Within MACE-MPA-0 (machine-learned potential), Ti4MnIr(101) (space group P4/mmm) (11.5 Å thick layer) is found to have a surface energy of 2.28 J/m2.